Calculated properties

AgAlSe2 [P3m1, No. 156], (11-20) surface, film thickness 5.6 Å by HSE => EA 3.67 eV
ZrSi3S8 [P-3m1] by rVV10 => average volume per atom 19.9 Å³/atom
CuBC4N4 [P-43m], In substituting for Cu, 1 in 4 by PBEsol+U (remark: doubtful: the result may have an error that comes from the set-up or the analysis) => maximum local spin moment 0.117 μ_B
Cs2Au2SnS4 [C2/c, No. 15], Ga atom occupying a Sn lattice site, 1 in every 4 substituted by mBEEF => total magnetic moment per cell 1.004 μ_B, maximum local spin moment 0.283 μ_B
Rb2NaHgF6 [I4/m, No. 87], (100) surface, film thickness 9.2 Å by GGA-PBEsol => vacuum work function 7.09 eV
TiAl5 [Cmmm, No. 65], neutral H at an interstitial site, 36-atom host supercell by GGA-PBEsol => near-Fermi-level density of states (DOS, window half-width ≈ 0.4 eV) 0.560 states/eV per atom
full-Heusler CrCo2Ge, (110) surface, film thickness 4.0 Å by r²SCAN (remark: doubtful) => vacuum work function 4.41 eV
Al7P4Sb2As [P1] by PET-MAD-S 1.6 (machine-learned potential) => Hill shear modulus 39.56 GPa, Hill-averaged Young's modulus 99.27 GPa, highest zone-center phonon frequency of the computed cell 411.9 1/cm, mixing enthalpy with respect to R3 Al7P4Sb3 and R3 Al7P4As3 7.435 meV/atom, ν (Hill average) 0.255, empirical-model Hv 5.974 GPa
ZrTi3C3N [R3m, No. 160], neutral vacant Ti site (site 3 of 3), 32-atom supercell, referenced to the pure elements by GGA-PBEsol => E_form 7.30 eV
Pt5In [C2/m, No. 12] by r²SCAN => minimum atomic pair distance r_min 2.800 Å
LaY2AlC [P4/mmm, No. 123], neutral vacant La site, 40-atom host supercell by HSE12s => near-Fermi-level density of states (DOS, window half-width ≈ 0.4 eV) 0.539 states/eV per atom
CaH12O6Cl2 [P321, No. 150], S atom occupying an O lattice site (3-fold site), 1 in every 12 substituted by r²SCAN => ΔE_sub 3.27 eV
Zr3Pt2PdZn3 [P31m], Hg substituting for Zn, 1 in 9 by HSE => near-Fermi-level density of states (DOS, window half-width ≈ 0.4 eV) 0.499 states/eV per atom
Si11C [P-4m2, No. 115], neutral interstitial C, Si-rich limit, 48-atom supercell by MACE-MPA-0 (machine-learned potential) => E_form 1.25 eV
gamma′-Ni3Al [Pm-3m] by DFT-LDA => magnetic moment per atom 0.15 μB/atom; vs experiment: saturation moment per atom = 0.0563 μB (magnetization measurement)
Cd2Zn4S2Te3Se [C2, No. 5] by HSE => theoretical density 5.847 g/cc, avg. NN distance rNN 2.559 Å, lattice constant a 8.259 Å, cell parameter along the b axis 19.23 Å, unit cell dimension c 4.181 Å, conventional unit cell angle β 120.0 deg